Calculations on an O atom (bonded to 2 Ga and 1 Zn; 3.73 Å from the defect) at interstitial H (charge -1; as H on metal; nearest metals In at 1.8 Å, Ga at 1.9 Å, Ga at 2.5 Å, Ga at 2.8 Å and In at 3.8 Å) in amorphous InGaZnO4 (cooled at 3 K/ps) with LAK on r2SCAN geometries (remark: such values missed their lab check; a learned potential made the glass; usually not the lowest form at this charge; includes a lasting rearrangement of the glass) yield a ¹⁷O quadrupolar coupling constant C_Q of 2.95 MHz. Calculations on Al-site Pt in wurtzite aluminum nitride (defect charge -3, Pt in a relaxed off-site position, scattering by free carriers excluded, 1e20 defects per cm³) with HSE06 (partly with r2SCAN force constants) + T-matrix and Boltzmann transport (remark: the same calculation in r2SCAN missed its lab check on dopants that give free carriers; the defect's scattering is probably a little low) yield an average rate of phonon scattering by defects at 2 THz of 480 ns⁻¹, an average rate of phonon scattering by defects at 3 THz of 290 ns⁻¹, an average rate of phonon scattering by defects at 4 THz of 58 ns⁻¹, an average rate of phonon scattering by defects at 6 THz of 170 ns⁻¹, an average rate of phonon scattering by defects at 8 THz of 210 ns⁻¹ and an average rate of phonon scattering by defects at 12 THz of 190 ns⁻¹. With rev-vdW-DF2 with HSE06 band edges, we obtain for Hf-site Ti in hafnia (Pca2_1) (chemical potentials referenced to the elemental phases) (remark: not checked against measurements) an energy of defect formation with the Fermi level at the gap centre of 1.73 eV and a stable charge state q at midgap EF of 0.00 e. With r2SCAN+rVV10, we obtain for a lone Cu adatom on the Ag-alloyed Ru(0001) surface, with Ag in 25% of top-layer sites (remark: this method missed its lab check on metal adatoms; the slab's magnetism may be an artefact; the added element's arrangement is assumed) an adsorption energy relative to the free atom (negative = bound) of -3.626 eV.